Calculated properties

crystal; space group; system; functional; result
Y2Sc5InN8; R3m; S substituting for N (site 3 of 8), 1 in 24; r²SCAN; "a-axis lattice constant 3.291 Å; length of lattice vector c 64.28 Å; ⟨dNN⟩ (dopant site, 6-fold coordination) 2.562 Å; per-atom volume change ΔV/V0 1.848 %"
V2Ru5Ir; Amm2; -; r²SCAN; "a-axis lattice constant 4.241 Å; lattice parameter b 5.417 Å; length of lattice vector c 9.392 Å"
CuSbF6; P-31c; Ag substituting for Cu, 1 in 6; r²SCAN; "a-axis lattice constant 5.199 Å; length of lattice vector c 9.853 Å; ⟨dNN⟩ (dopant site, 6-fold coordination) 2.372 Å; per-atom volume change ΔV/V0 2.644 %"
Mn3GeC; R-3m; lead incorporated on the germanium sublattice (Pb(Ge)), sublattice concentration 1/7; r²SCAN; "a-axis lattice constant 5.738 Å; length of lattice vector c 7.022 Å; ⟨dNN⟩ (dopant site, 12-fold coordination) 2.960 Å; per-atom volume change ΔV/V0 1.510 %"
Ca4PdAg; P4/mcc; -; r²SCAN; "a-axis lattice constant 7.276 Å; length of lattice vector c 6.665 Å"
InGa3As3Sb; P3m1; aluminum incorporated on the gallium sublattice (Al(Ga)) (next to 1 As and 3 Sb), sublattice concentration 1/12; r²SCAN; "a-axis lattice constant 4.162 Å; length of lattice vector c 13.75 Å; ⟨dNN⟩ (dopant site, 4-fold coordination) 2.566 Å; per-atom volume change ΔV/V0 0.131 %"
TaWS3Se; P1; niobium incorporated on the tantalum sublattice (Nb(Ta)) (next to 6 S), sublattice concentration 1/4; r2SCAN+D3(BJ); "a-axis lattice constant 3.283 Å; lattice parameter b 5.696 Å; length of lattice vector c 12.81 Å; ⟨dNN⟩ (dopant site, 6-fold coordination) 2.463 Å; per-atom volume change ΔV/V0 0.099 %"
CaGa4O7; C2/c; mercury incorporated on the gallium sublattice (Hg(Ga)) (site 2 of 2), sublattice concentration 1/8; r²SCAN; "a-axis lattice constant 13.17 Å; lattice parameter b 9.202 Å; length of lattice vector c 5.699 Å; ⟨dNN⟩ (dopant site, 4-fold coordination) 2.186 Å; per-atom volume change ΔV/V0 2.635 %"
Ca5Ga; P4/mmm; -; GGA-PBEsol; "a-axis lattice constant 3.736 Å; length of lattice vector c 14.91 Å; density 2.155 g/cm3; mean NN distance 3.448 Å; min. internuclear distance 3.160 Å"
Sc5Pt4Sn; P4/mmm; -; r²SCAN; "a-axis lattice constant 3.263 Å; length of lattice vector c 17.64 Å; density 9.933 g/cm3; mean NN distance 2.871 Å; min. internuclear distance 2.834 Å"
Pb7S3Se3Te; P1; Ga substituting for Pb (site 2 of 7), 1 in 14; r²SCAN; "a-axis lattice constant 4.338 Å; lattice parameter b 9.593 Å; length of lattice vector c 10.76 Å; per-atom volume change ΔV/V0 -0.002 %"
In2Ga2PAs3; P1; magnesium incorporated on the indium sublattice (Mg(In)) (site 1 of 4), sublattice concentration 1/8; r²SCAN; "a-axis lattice constant 4.074 Å; lattice parameter b 7.200 Å; length of lattice vector c 13.68 Å; ⟨dNN⟩ (dopant site, 4-fold coordination) 2.561 Å; per-atom volume change ΔV/V0 -0.564 %"
HfCoGe2; P4/nmm; -; r²SCAN; "a-axis lattice constant 3.772 Å; length of lattice vector c 8.778 Å"
MgCd5HgTe7; P1; arsenic incorporated on the tellurium sublattice (As(Te)) (site 5 of 7), sublattice concentration 1/14; r²SCAN; "a-axis lattice constant 4.593 Å; lattice parameter b 10.30 Å; length of lattice vector c 11.26 Å; ⟨dNN⟩ (dopant site, 4-fold coordination) 2.599 Å; per-atom volume change ΔV/V0 -1.713 %"
Ga8Te3Se3S2; Cm; -; rVV10; "a-axis lattice constant 33.45 Å; lattice parameter b 3.930 Å; length of lattice vector c 6.760 Å"
In6Ga2PtO8; Fm-3m; Hg substituting for In, 1 in 12; r²SCAN; "a-axis lattice constant 10.06 Å; ⟨dNN⟩ (dopant site, 5-fold coordination) 2.469 Å; per-atom volume change ΔV/V0 0.793 %"